First-principles data

With r2SCAN+rVV10, we obtain for As substituting for Si at the coincidence interface of B20 CoSi(001) with two sheets of graphene (one solute atom per 0.77 nm², matched at 4:15 surface cells, rotated by 15°, graphene strained by 0.8% and -3%) (remark: not checked against measurements; an idealized interface, with no sites tried inside the graphene; r2SCAN probably overstates its magnetism; may not be fully relaxed; the host has moments that may be an artifact; the interface was relaxed in a higher electronic state) a ΔE$_{FS}$ of a substitutional solute, bulk CoSi site to CoSi fracture surface (negative if bound) of -1.69 eV.